According to r2SCAN+rVV10, BiO₂Sc (P3̄, #147) has a ΔE_f of -2.63 eV/atom.
According to r2SCAN+rVV10, Ge2SiP4 (P-42m) has a mean atomic volume of 19.6 Å³/atom.
At the GGA-PBEsol level, CaCo₂MgN₂ (P4̄m2, #115) shows a total magnetic moment per atom of 0.00 μB per atom.
According to r2SCAN+rVV10, Ga2GeTe4 (P1) has a density ρ of 5.65 g/cm3, a formation energy with respect to competing phases of 23 meV atom⁻¹ and an E_coh of 3.15 eV/atom.
According to r²SCAN, ordered Cd₀.₄Zn₀.₆O (C2, #5) has a density ρ of 6.21 g/cm3, a formation energy with respect to competing phases of 51 meV atom⁻¹ and an E_coh of 3.51 eV/atom.
At the r²SCAN level, GaTiN (Cmce) shows a ΔE_f of -1.24 eV/atom.
At the r²SCAN level, V2CN (P63/mmc) shows a G-modulus of 222 GPa and a Young's modulus of 543 GPa.
According to r²SCAN, B₃W₃Zr₂ (P2₁/m, #11) has a ΔE_f of -0.54 eV/atom.
According to HSE, F₂HO₄PZr (C2/m, #12) has a theoretical direct band gap of 6.55 eV.
At the r²SCAN level, As₄Ca₄Hf (C2/c, #15) shows a total magnetic moment per atom of 0.00 μB per atom.
At the r2SCAN+rVV10 level, Au2Ir2Te5 (P-3m1) (no spin) shows a mean atomic volume of 23.3 Å³/atom.
According to r²SCAN, FeGaGeZn (P2₁/c, #14) has a max. atomic moment of 0.57 μ_B, a saturation magnetic polarisation J_s of 0.00 T and a min(E_non-FM) − E_FM of -2 meV per magnetic atom.
According to r²SCAN, Co₂MgSc₃ (P4/mmm, #123) has a mean atomic volume of 18.4 Å³/atom.
According to r²SCAN, AlTiY₂ (P4/nmm, #129) has a theoretical bandgap of 0.00 eV.
According to r²SCAN, Nb₃SnTi₄ (Im3̄m, #229) has a mean atomic volume of 17.8 Å³/atom.
According to r²SCAN, Fe₆MoTa₂ (R3̄m, #166) has a total magnetic moment per atom of 1.59 μB per atom.
At the HSE level, Ga2NbO5 (Cc) shows a ΔE_f of -2.21 eV/atom.
At the r²SCAN level, Cs₅GeH₃N₂O₃ (C2/m, #12) (gap: HSE06, wavelength: 589, thickness: 500) shows a theoretical Kane parameter E_p for the transition across the lowest direct bandgap of 0.09 eV.
According to r²SCAN, AlMo₃N₅ (P2₁, #4) has a density ρ of 6.98 g/cm3, a formation energy with respect to competing phases of 36 meV atom⁻¹, an E_coh of 5.70 eV/atom and a Fermi-level density of states of 0.04 per eV per atom.
According to r2SCAN+rVV10, CdNa₄O₃ (Imm2, #44) has a mean atomic volume of 14.8 Å³/atom.
According to r2SCAN+U, PtTiF4 (Cmcm) (remark: the magnetic order is undecided) has a total magnetic moment per atom of 0.01 μB per atom.
According to r²SCAN, Ba₄Bi₄CuIn (Cm, #8) has a density ρ of 6.49 g/cm3, a formation energy with respect to competing phases of 67 meV atom⁻¹ and an E_coh of 3.21 eV/atom.
According to derived from r2SCAN and from AFQMC on cohesion (with the RPA's size correction), Be₃N₄W (P6₃mc, #186) has an E_coh/V (AFQMC) of 0.649 eV/Å³.
According to r²SCAN, a (100)-oriented FGeNbO₃ surface (P2₁/c, #14) has a valence band maximum below the vacuum level of 6.98 eV.
According to r²SCAN, AlBO₃ (Pbcn, #60) has a ΔE_f of -2.90 eV/atom.
According to r²SCAN, F₆InRb₂Sc (Fm3̄m, #225) has a density ρ of 3.83 g/cm3, a formation energy with respect to competing phases of 84 meV atom⁻¹ and an E_coh of 4.57 eV/atom.
According to r2SCAN+rVV10, MoO₅W (P2₁/c, #14) has a theoretical bandgap of 0.00 eV.
At the r²SCAN level, Fe₅O₈Zr (R3m, #160) shows a total magnetic moment per atom of 0.86 μB per atom.
At the r²SCAN level, Cu2RuO6 (P-1) shows a ΔE_f of -0.71 eV/atom.
According to r²SCAN, Hf₂N₄V (P6₃/mmc, #194) has a ΔE_f of -1.57 eV/atom.
At the a hydrogen-like model (on r2SCAN's band mass) level, antisite Be on the Si sublattice in B₂Be₁₅C₆Si (P4̄m2, #115) (remark: a hydrogen-like estimate) shows an acceptor transition level relative to the valence band maximum of 0.03 eV and an ionisation energy of the defect's deepest level with respect to the closer band edge of 0.10 eV.
At the r2SCAN+U+rVV10 level, B₂Fe₂K₂O₇ (P321, #150) shows a density ρ of 2.88 g/cm3 and a formation energy with respect to competing phases of 38 meV atom⁻¹.